At the r2SCAN with spin-orbit coupling level, Sr3Ga2As4 [C2/c] shows an inversion energy by r2SCAN (negative if inverted) of 1.25 eV.
At the derived from AMSET without the carriers' screening of phonons (r2SCAN's bands fitted to HSE06's, with spin-orbit coupling), and from the phonons' Boltzmann equation (r2SCAN) level, Sc3InS6 [I41/amd] (temperature: 600, bands: hse06, carriers: electrons, doping: 19) shows a peak figure of merit with electrons at 600 K for the lattice scaled from 300 K of 0.057.
At the r2SCAN, from the Fermi surface level, CaGa4 [I4/mmm] shows a mean plasma frequency of 4.99 eV.
At the Meep, on r2SCAN level, Pr4SiTe3 [I4/mmm] shows a wire-grid extinction ratio at 365 nm of 16.1 dB and a wire-grid transmittance at 365 nm of 71 %.